Computed values

formula & method & Al-I bond length in the transition state (breaking bond) [Å] & TS imaginary mode frequency with a frozen slab (absolute value) [cm-1] & Bader charge on the adsorbate in the transition state (net) [e] & zero-point energy correction to the forward activation energy [eV] \\
\hline
reaction AlCpI* → Al(Cp)* + I* on Al-terminated NiAl(100) & rev-vdW-DF2 & 3.15 & 25 & -3.11 & -0.01 \\